Calculations on 6R-calcium digermanide (r2SCAN structure) with HSE06 + Boltzmann transport with a constant mean free path (remark: not checked against measurements) yield a transverse orbital magnetoresistance Δρ/ρ (averaged over three axes, with field times mean free path at 100 T nm) of 2.5 %, a transverse orbital magnetoresistance Δρ/ρ (averaged over three axes, with field times mean free path at 1000 T nm) of 120 %, a longitudinal orbital magnetoresistance Δρ/ρ (averaged over three axes, with field times mean free path at 100 T nm) of 0.72 % and a longitudinal orbital magnetoresistance Δρ/ρ (averaged over three axes, with field times mean free path at 1000 T nm) of 15 %.
Calculations on Li2La2Si3 in Cmcm (r2SCAN structure, axes a < c < b) with LAK + Boltzmann transport with a constant mean free path (remark: not checked against measurements) yield a transverse orbital magnetoresistance Δρ/ρ (averaged over three axes, with field times mean free path at 100 T nm) of 11 %, a transverse orbital magnetoresistance Δρ/ρ (averaged over three axes, with field times mean free path at 1000 T nm) of 260 %, a longitudinal orbital magnetoresistance Δρ/ρ (averaged over three axes, with field times mean free path at 100 T nm) of 4.6 % and a longitudinal orbital magnetoresistance Δρ/ρ (averaged over three axes, with field times mean free path at 1000 T nm) of 49 %.
Calculations on ZrNi₄P₂ in P4₂/mnm, #136 (r2SCAN structure) with r2SCAN+SOC + Boltzmann transport with a constant mean free path (remark: not checked against measurements) yield a transverse orbital magnetoresistance Δρ/ρ (averaged over three axes, with field times mean free path at 100 T nm) of 2.5 %, a transverse orbital magnetoresistance Δρ/ρ (averaged over three axes, with field times mean free path at 1000 T nm) of 58 %, a longitudinal orbital magnetoresistance Δρ/ρ (averaged over three axes, with field times mean free path at 100 T nm) of 0.58 % and a longitudinal orbital magnetoresistance Δρ/ρ (averaged over three axes, with field times mean free path at 1000 T nm) of 11 %.
Calculations on Y2Ir3Si5 in Ibam (r2SCAN structure, axes c < a < b) with PBEsol + Boltzmann transport with a constant mean free path (remark: not checked against measurements) yield a transverse orbital magnetoresistance Δρ/ρ (averaged over three axes, with field times mean free path at 100 T nm) of 4.2 %, a transverse orbital magnetoresistance Δρ/ρ (averaged over three axes, with field times mean free path at 1000 T nm) of 88 %, a longitudinal orbital magnetoresistance Δρ/ρ (averaged over three axes, with field times mean free path at 100 T nm) of 2.2 % and a longitudinal orbital magnetoresistance Δρ/ρ (averaged over three axes, with field times mean free path at 1000 T nm) of 30 %.
Calculations on La₂Te₅ in Cmcm, #63 (r2SCAN structure, axes a < c < b) with r2SCAN + Boltzmann transport with a constant mean free path (remark: not checked against measurements; without dispersion, so weakly bound layers or chains may lie too far apart) yield a transverse orbital magnetoresistance Δρ/ρ (averaged over three axes, with field times mean free path at 100 T nm) of 3.4 %, a transverse orbital magnetoresistance Δρ/ρ (averaged over three axes, with field times mean free path at 1000 T nm) of 200 %, a longitudinal orbital magnetoresistance Δρ/ρ (averaged over three axes, with field times mean free path at 100 T nm) of 4.4 % and a longitudinal orbital magnetoresistance Δρ/ρ (averaged over three axes, with field times mean free path at 1000 T nm) of 20 %.
Calculations on La₃TlC in Pm3̄m, #221 (r2SCAN structure) with r2SCAN+SOC + Boltzmann transport with a constant mean free path (remark: not checked against measurements) yield a transverse orbital magnetoresistance Δρ/ρ (averaged over three axes, with field times mean free path at 100 T nm) of 3.8 %, a transverse orbital magnetoresistance Δρ/ρ (averaged over three axes, with field times mean free path at 1000 T nm) of 80 %, a longitudinal orbital magnetoresistance Δρ/ρ (averaged over three axes, with field times mean free path at 100 T nm) of 1.6 % and a longitudinal orbital magnetoresistance Δρ/ρ (averaged over three axes, with field times mean free path at 1000 T nm) of 16 %.
Calculations on rock-salt tantalum monocarbide in Fm3̄m, #225 (r2SCAN structure) with LAK + Boltzmann transport with a constant mean free path (remark: not checked against measurements) yield a transverse orbital magnetoresistance Δρ/ρ (averaged over three axes, with field times mean free path at 100 T nm) of 0.24 %, a transverse orbital magnetoresistance Δρ/ρ (averaged over three axes, with field times mean free path at 1000 T nm) of 10 %, a longitudinal orbital magnetoresistance Δρ/ρ (averaged over three axes, with field times mean free path at 100 T nm) of 0.098 % and a longitudinal orbital magnetoresistance Δρ/ρ (averaged over three axes, with field times mean free path at 1000 T nm) of 2.9 %.
Calculations on Y₃Ge₅ in Fdd2, #43 (r2SCAN structure, axes a < c < b) with LAK + Boltzmann transport with a constant mean free path (remark: not checked against measurements) yield a transverse orbital magnetoresistance Δρ/ρ (averaged over three axes, with field times mean free path at 100 T nm) of 3.6 %, a transverse orbital magnetoresistance Δρ/ρ (averaged over three axes, with field times mean free path at 1000 T nm) of 71 %, a longitudinal orbital magnetoresistance Δρ/ρ (averaged over three axes, with field times mean free path at 100 T nm) of 1.2 % and a longitudinal orbital magnetoresistance Δρ/ρ (averaged over three axes, with field times mean free path at 1000 T nm) of 17 %.